Calculated properties

Calculations on SiP (silicon phosphide) in I4/m, no. 87 with r2SCAN yield a net magnetic moment μ of 0.00 μ_B/atom.
Calculations on a (211)-oriented Fe3Pt surface in Pm-3n, no. 223 with r2SCAN yield a work function of 4.30 eV.
With r2SCAN, we obtain for LiMgScWN4 in Pc, no. 7 a ρ_calc of 5.35 g/cm^3, an energy above the lowest-energy combination of other phases of 32 meV per atom and a cohesive energy of 5.52 eV per atom.
With r2SCAN+rVV10, we obtain for AgHgAsF6 in P312, no. 149 a ρ_calc of 6.19 g/cm^3, an energy above the lowest-energy combination of other phases of 67 meV per atom and a cohesive energy of 3.20 eV per atom.